Calculated properties

With DFT-r2SCAN, we obtain for MnZnCo2Se4 in P-42m a mean distance from Zn to its 4 nearest neighbours of 2.512 Å.

Calculations on Cd4ZnHgSe6 in P1 with DFT-HSE06 yield a mean distance from Zn to its 4 nearest neighbours of 2.494 Å.

With DFT-r2SCAN, we obtain for Cd1 S1 Te3 Zn3 in Cm, no. 8 a mean distance from Zn to its 4 nearest neighbours of 2.581 Å and a mean distance from Cd to its 4 nearest neighbours of 2.748 Å.

Calculations on Cd2 Mg1 S2 Se2 Zn1 in Pm, no. 6 with DFT-r2SCAN yield a mean distance from Zn to its 4 nearest neighbours of 2.438 Å and a mean distance from Mg to its 4 nearest neighbours of 2.503 Å.

With DFT-r2SCAN, we obtain for Mg2Zn2CdS5 in Cm a mean distance from Zn to its 4 nearest neighbours of 2.355 Å and a mean distance from Cd to its 4 nearest neighbours of 2.531 Å.